Calculated properties

Crystal  Case  Method  Remark  Potential energy change ΔV at 12.1 fs along the trajectory [eV]  Potential energy change ΔV at 13.1 fs along the trajectory [eV]  Potential energy change ΔV at 18.8 fs along the trajectory [eV]  Potential energy change ΔV at 23.6 fs along the trajectory [eV]  Potential energy change ΔV at 30.8 fs along the trajectory [eV]  Potential energy change ΔV at 35.6 fs along the trajectory [eV]
Si(100)-(2×1):H with one H per dimer Si atom  one impact of a neutral 25 eV He atom, incident along the normal, on a line that passes 1.92 Å from Si 1.2 Å below the top and 0.14 Å from Si 2.5 Å below the top, slab at 0 K, depths below the host's highest atom, negative above it  r2SCAN molecular dynamics  the pseudopotentials make the closest collision's repulsion too low; one trajectory, not a mean  15.36  21.87  2.69  3.56  4.76  5.02